[PBE] 15R-ZnS (space group R3m), (11-20) surface, 3.8 Å film: ionization potential = 6.17 eV [experimental value: ZnS (phase not stated): ionisation energy = 7.5 eV (photothreshold)]
[PBEsol] InAl2GaO6 (space group Cm) (remark: doubtful: it includes the strain energy of another functional's geometry): energy of mixing from InGa3O6 and InAl3O6 in the Cm structure = 5.932 meV/atom
[r2SCAN] B6P (boron subphosphide) (space group No. 166): lattice constant a = 5.976 Å, lattice constant c = 11.83 Å [experimental value: a = 5.99, c = 11.84 Å (rhombohedral)]
[PBE] CrSi2-type tantalum digermanide(0001), 9.0 Å film: work function = 4.48 eV
[PBE] NbW (space group Cmmm): theoretical band gap = 0.00 eV
[SevenNet-l3i5 (machine-learned potential)] ordered Hf0.5Zr0.5O2 (space group No. 59): volume = 11.5 Å³ per atom
[PBE] AlGa3N4 (space group Cm), (010) surface, 4.8 Å film: surface energy = 1.85 J/m²
[PBE] Td-tungsten ditelluride: density of states within about 0.4 eV of the Fermi level = 0.271 states/eV per atom
[LDA] CdTe (cadmium telluride), (10-10)-oriented slab, about 12 Å thick, with Se for the outermost Te: ionization potential = 5.72 eV
[vdW-DF2] In4CuAg(100) (space group No. 97), 10.3 Å film (remark: doubtful: it includes the strain energy of another functional's geometry): surface energy = 0.32 J/m²
[PBE+D3(BJ)] Bi4AsTe2Se2Br (space group No. 8): mean distance from Te to its 3 nearest neighbours = 3.059 Å, mean distance from Se to its 3 nearest neighbours = 2.890 Å
[PBEsol] BAlNP (space group No. 160), substitutional Si on the N site, 1 in 7: lattice constant a = 3.211 Å, lattice constant c = 16.20 Å, mean distance from the doped site to its nearest neighbour = 1.956 Å, change in volume per atom = 5.324 %
[LDA] SiO2 (silica) (space group No. 33), (100) face, 10.2 Å film: ionization potential = 7.23 eV [experimental value: SiO2 (amorphous): ionisation energy = 9.4 eV]
[PET-OMAD-S (machine-learned potential)] TiPbSr2O6 (space group No. 99), substitutional Ta on the Ti site, 1 in 4: substitution energy = -0.23 eV
[PBE] Al3B4N6P (space group Imm2), C substituting for N (site 4 of 6), 8.33% C: density of states within about 0.4 eV of the Fermi level = 0.105 states/eV per atom
[HSE06@PBE] Ca2SbCl (space group P3m1), (11-20) surface, 4.6 Å film: theoretical band gap = 2.03 eV